Computed values

Compound, Space group, System, Method, Result, measured
As, -, isolated sheet, PBEsol, length of lattice vector a 3.731 Å; unit-cell parameter b 4.362 Å; mean NN distance 2.454 Å; vertical distance between the top and bottom atoms 2.401 Å; minimum first-shell distance around As 2.454 Å; largest As–ligand distance in the first coordination shell 2.508 Å, -
InGaSeS, P3m1, at 3 GPa, PBE+D3(BJ), length of lattice vector a 3.738 Å; unit cell dimension c 15.51 Å; crystallographic density Dx 5.230 g/cm^3; mean NN distance 2.480 Å; minimum first-shell distance around In 2.493 Å; largest In–ligand distance in the first coordination shell 2.587 Å, -
Gd2Zn2P3, C2/m, -, PBE+U, length of lattice vector a 14.58 Å; unit-cell parameter b 3.931 Å; unit cell dimension c 11.66 Å; β (conventional cell) 123.5 °, -
Hg2AsF, "R3m, rhombohedral", -, PBE, length of lattice vector a 4.471 Å; unit cell dimension c 18.59 Å; crystallographic density Dx 7.664 g/cm^3; mean NN distance 2.545 Å; minimum first-shell distance around As 2.570 Å; largest As–ligand distance in the first coordination shell 2.602 Å, -
PtNi7Ge2Si6, "Pm, monoclinic", +1.2% (010) biaxial strain, PBEsol, length of lattice vector a 5.286 Å; unit-cell parameter b 3.335 Å; unit cell dimension c 11.50 Å; crystallographic density Dx 7.534 g/cm^3; mean NN distance 2.304 Å; minimum first-shell distance around Si 2.241 Å, -
MgY2VO6, "P2_1/c, monoclinic", -, PBE+U, length of lattice vector a 5.291 Å; unit-cell parameter b 5.622 Å; unit cell dimension c 9.319 Å; β (conventional cell) 124.1 °, -
cinnabar HgTe, P3121, -, PBEsol, length of lattice vector a 4.517 Å; unit cell dimension c 10.17 Å; crystallographic density Dx 9.104 g/cm^3; mean NN distance 2.743 Å, "HgTe (F-43m): density 8.08 g/cm³ (single crystal, 298 K)"
Zr2NbRu3Si3, "Amm2, orthorhombic", -2% [010] uniaxial strain, PBEsol, length of lattice vector a 3.722 Å; unit-cell parameter b 10.99 Å; unit cell dimension c 6.636 Å; crystallographic density Dx 8.104 g/cm^3; mean NN distance 2.532 Å; minimum first-shell distance around Zr 2.723 Å, -
high quartz (SiO2), -, -, PBEsol, length of lattice vector a 5.080 Å; unit cell dimension c 5.559 Å; crystallographic density Dx 2.409 g/cm^3; mean NN distance 1.615 Å; minimum first-shell distance around O 1.615 Å; largest O–ligand distance in the first coordination shell 1.615 Å, "a = 5.01, c = 5.47 Å (high quartz (hexagonal), high-temperature form), density 2.533 g/cm³ (high quartz (hexagonal, called α in source), high-temperature form)"
GeSiO4, "P-42_1m, tetragonal", +0.5% [001] uniaxial strain, PBEsol, length of lattice vector a 4.298 Å; unit cell dimension c 5.609 Å; crystallographic density Dx 5.280 g/cm^3; mean NN distance 1.799 Å; minimum first-shell distance around O 1.782 Å; largest O–ligand distance in the first coordination shell 1.888 Å, -
NbPdSi2, P21/m, at 6 GPa, PBEsol, length of lattice vector a 4.807 Å; unit-cell parameter b 3.428 Å; unit cell dimension c 7.015 Å; crystallographic density Dx 7.346 g/cm^3; mean NN distance 2.395 Å; avg. NN distance at the Nb site (7 neighbors) 2.623 Å, -
CrMnP2S6, "C2, monoclinic", +1% (001) biaxial strain, rev-vdW-DF2, length of lattice vector a 5.955 Å; unit-cell parameter b 10.32 Å; unit cell dimension c 6.531 Å; crystallographic density Dx 3.134 g/cm^3; mean NN distance 2.159 Å; minimum first-shell distance around P 2.077 Å, -